Calculated properties

hybrid DFT (HSE06) gives a substitutional Cu atom (Cu(Si)) in diamond cubic silicon (charge -2, spin 1/2, about Cs symmetry, nucleus: Si with 4 Si at 2.36 to 2.37 Å, 3.94 Å from the atom with the most spin, mean of 2 alike) (remark: the isotropic part lacks core polarization) a principal ²⁹Si hyperfine value (smallest in size) of -18.1 MHz, a principal ²⁹Si hyperfine value (middle in size) of -18.6 MHz and a principal ²⁹Si hyperfine value (largest in size) of -29.0 MHz.